First-principles data

LDA gives a Cl substitutional on S (ClS) (site 2 of 2) in monoclinic SnPt3S4Se4 (space group P2/m, monoclinic) (25% Cl-doped) a theoretical gap between filled and empty levels of 0.000 eV.